DFT results

Within ωB97M-V//ωB97X-D3(BJ), the dissociation of gaseous WClBr2⁺ into WClBr and Br⁺ (remark: not checked against measurements; a ground state's spin is unsure) is found to have a dissociation energy at 0 K of 7.29 eV.
Within r2SCAN, Ba3Rh4Ge16 [I4/mmm] (r2SCAN lattice parameters and atomic positions) is found to have a ballistic conductance per area (across the (001) plane) of 0.252 ×10¹⁵ S/m², a ballistic conductance per area (across the (100) plane) of 0.376 ×10¹⁵ S/m², a ballistic conductance per area (across the (110) plane) of 0.369 ×10¹⁵ S/m², a ballistic conductance per area (across the (101) plane) of 0.369 ×10¹⁵ S/m² and a ballistic conductance per area (across the (111) plane) of 0.366 ×10¹⁵ S/m².